Simulation summary

DD-RSH-CAM run on 2H-WSe2 (P63/mmc), K on W's site (remark: not converged with the cell's size) finished: (0/−) charge transition level above the VBM = 0.51 eV, (0/−) charge transition level below the CBM = 1.00 eV
DD-RSH-CAM run on alpha-molybdenum ditelluride, Clᵢ defect (remark: a lower state may be missing; this method missed its lab check) finished: (+/−) charge transition level above the VBM = 0.30 eV, (+/−) charge transition level below the CBM = 0.84 eV